r2SCAN + T-matrix and Boltzmann transport gives Rh on Si's site in 4H-SiC in P63mc (4H polytype, hexagonal (h) Si site, charge +1, no free-carrier scattering, 1e20 defects/cm³, averaged over directions) (remark: this method missed its lab check on dopants that give free carriers; the defect's scattering is probably a little low) a κL (300 K, boundary MFP 20 nm) of 25.4 W m-1 K-1, a κL (300 K, boundary MFP 100 nm) of 54.1 W m-1 K-1 and a κL (300 K, boundary MFP 1000 nm) of 89.2 W m-1 K-1.